PET-OMat-S (machine-learned potential) predicts that ReYSi (P4/nmm, no. 129) has a volume per atom of 19.1 Å³ per atom.

DFT-PBE gives AlNbO4 (I41/a) a bulk modulus B0 of 204 GPa.

CHGNet 0.3.0 (machine-learned potential) predicts that TiSnBa₂O₆ (P4/mmm, no. 123) ((110)-plane biaxial strain: +1%, cell clamped out of plane) has an energy difference ΔE with respect to the unstrained lattice of 2.922 meV per atom and an average of the two in-plane principal stresses (tension taken as positive) of 3.266 GPa.

GFN1-xTB (tight binding) predicts that Al₄As₃Sb (Pmm2, no. 25) ((100) biaxial strain, ε = -1.6%) has a lowest Γ-point phonon frequency excluding acoustic modes (imaginary reported as negative) of -33.28 1/cm.